First-principles data

Within PBE, γ-Ba₄Ta₂O₉ [#176] is found to have a theoretical max. energy gap near E_F of 4.149 eV and a theoretical highest occupied to lowest unoccupied eigenvalue gap of 4.149 eV.
AlTaO₄ [#13] was studied in PBEsol, where its theoretical max. energy gap near E_F equals 3.694 eV and its theoretical highest occupied to lowest unoccupied eigenvalue gap equals 3.694 eV.